Calculated properties

r2SCAN meta-GGA gives In on Hf's site near the interface of amorphous HfO2 on amorphous InGa3Zn2O8 (5.7 Å into the amorphous HfO2 from interface 1, at a site bonded to 7 O) (remark: one site in one model; a metastable level in HSE06; the glass itself may hold the carrier; involves a charge at which the stack's own anions bond to each other; the same calculation in HSE06 missed its lab check) a transition level above valence band of amorphous InGa3Zn2O8 (+1/0) of 0.90 eV.